Within GGA-PBEsol, a neutral N antisite on the C site (site 2 of 2) in Nb₂CN (space group Imma, no. 74) (32-atom supercell) is found to have a density of states N(E) averaged over approximately EF ± 0.4 eV of 0.382 states/eV per atom.